rutile VO2(001) surface (space group No. 136), 7.0 Å film by DFT-LDA → density of electronic states g(E) within roughly 0.2 eV on either side of the Fermi level 0.550 states/eV per atom, spin polarization ratio near the Fermi energy 55.80 %, maximum local spin moment 0.812 μB
monoclinic intermetallic W2Mo5(001) surface (space group No. 12), 5.2 Å film by r2SCAN+SOC → density of electronic states g(E) within roughly 0.2 eV on either side of the Fermi level 1.161 states/eV per atom
monoclinic intermetallic AgCu2Al3(100) surface (space group No. 5), 4.5 Å film by optB88-vdW (remark: doubtful) → density of electronic states g(E) within roughly 0.2 eV on either side of the Fermi level 0.419 states/eV per atom
W3Mo2Si10 (space group C2/m), (001) surface, 14.8 Å film by LDA (VWN) → density of electronic states g(E) within roughly 0.2 eV on either side of the Fermi level 0.380 states/eV per atom
Heusler MnCo2Si (space group Fm-3m), (110) surface, 7.8 Å film by DFT (PBE) → density of electronic states g(E) within roughly 0.2 eV on either side of the Fermi level 0.667 states/eV per atom, spin polarization ratio near the Fermi energy 19.37 %, maximum local spin moment 3.276 μB
hexagonal intermetallic ScSn3 (space group No. 194) by DFT-LDA → density of electronic states g(E) within roughly 0.2 eV on either side of the Fermi level 0.599 states/eV per atom
trigonal intermetallic PdNiBi2(11-20) surface (space group No. 164), 6.3 Å film by DFT (PBEsol) → density of electronic states g(E) within roughly 0.2 eV on either side of the Fermi level 0.824 states/eV per atom
Ti2Sn2MoSe10 (space group C2), sheet, 1 layer by r2SCAN+rVV10 → density of electronic states g(E) within roughly 0.2 eV on either side of the Fermi level 0.433 states/eV per atom
monoclinic Sc4COCl4 (space group No. 10) by DFT-LDA → density of electronic states g(E) within roughly 0.2 eV on either side of the Fermi level 0.278 states/eV per atom
Ir2AlSi2 (space group P-3m1), (10-10) surface, 3.6 Å film by DFT (PBEsol) → density of electronic states g(E) within roughly 0.2 eV on either side of the Fermi level 0.743 states/eV per atom
rhombohedral iron chloride (FeCl2) (space group No. 166) by DFT (PBE) → density of electronic states g(E) within roughly 0.2 eV on either side of the Fermi level 0.749 states/eV per atom, average vF 1.656 10⁵ m/s, spin polarization ratio near the Fermi energy -100 %, maximum local spin moment 3.433 μB [lab value: ordered moment = 4.5 μB (rhombohedral, for Fe, neutron diffraction)]
HfZrC2 (space group R-3m), (11-20) surface, 6.6 Å film by DFT (PBEsol) → density of electronic states g(E) within roughly 0.2 eV on either side of the Fermi level 0.254 states/eV per atom